Within PBEsol against the same mixture relaxed again, Ba8ScHf3Ta4O24 (Pm-3m) (compare: mixture) is found to have an energy in PBEsol above the mixture of its competing phases of 7 meV per atom.